At the DFT (PBE) level, SrRh2Ge2 in #139 shows an energy of formation of -0.8 eV/atom.

At the MACE-MPA-0 (machine-learned potential) level, MgSnAs2 in R3m shows an energy of formation of -0.3 eV/atom.